Simulation summary

formula; symmetry; case; theory; result
Cd2Hg2Se3Te; Pm, monoclinic; -; PBEsol+D3(BJ); volume 28.9 Å³ per atom
Zr2Si2TeSe; P4mm; -2% biaxial strain in the (110) plane; r2SCAN; calculated band gap 0.00 eV
CdPb3S3Se; Pmmm, orthorhombic; -; r2SCAN; mean electron mass 0.29 electron masses
ordered CdS0.2Te0.8; I-4, tetragonal; -; r2SCAN; volume 33.0 Å³ per atom